Within GAM, α-quartz SiO2 (space group P3221) (ε_[0001] = +0.5%, uniaxial) is found to have a theoretical band gap Eg of 5.77 eV. Experimentally, unstrained SiO2 (α-quartz, P3121) has a band gap of 8.9 eV.
Within PET-MAD-S 1.6 (machine-learned potential), Cd7 S4 Te3 (space group Imm2) is found to have a bulk modulus of 48 GPa.
Within r2SCAN+D3(BJ), the platinum telluride PtTe (space group R-3m) (under biaxial strain of +1.6% in the (0001) plane, other dimensions fixed) is found to have a nearest-neighbor distance averaged over all atoms of 2.615 Å, a shortest Pt–X distance (X in the first shell) of 2.615 Å and a maximum first-shell bond length around platinum of 2.744 Å.
Within PBEsol, BeCd2S3 (space group P3m1) is found to have a frequency of the lowest Γ-point optical mode (negative values denote imaginary frequencies) of 28.16 cm⁻¹, a mean electronic dielectric constant ε∞ of 6.084 and a mean long-wavelength refractive index of 2.467.
Within PET-OMAD-S (machine-learned potential), the cesium cadmium arsenide CsCd4As3 (space group P4/mmm) is found to have a formation enthalpy of -0.24 eV/atom.
Within HSE06, the rubidium indium bismuth chloride Rb2InBiCl6 (space group R3) is found to have a V/N of 36.4 A^3/atom.
the barium titanium oxide BaTi2O5 (space group C2) was studied in optPBE-vdW, where its theoretical minimum direct energy gap equals 2.648 eV.
Within MACE-MPA-0 (machine-learned potential), C1 Ca1 Cu1 N1 (space group P4/nmm) is found to have a V/N of 11.9 A^3/atom.
Within PBEsol, the calcium zinc oxide CaZn3O4 (space group R3m) (remark: without LO-TO splitting) is found to have a top zone-centre optical mode of 597 cm⁻¹.
Pd5Ni (space group P4/mmm) was studied in OFR2, where its net magnetic moment μ equals 0.42 μB/atom.
C2 Ge1 Sn1 Y6 (space group Fm-3m) was studied in HSE06, where its frequency of the lowest Γ-point optical mode (negative values denote imaginary frequencies) equals 49.68 cm⁻¹.
Within HSE06, Br3 Cl1 Cs2 I2 Pb1 (space group Fmm2) (remark: doubtful) is found to have a direction-averaged hole mass mh (harmonic mean) of 1.055 m_e.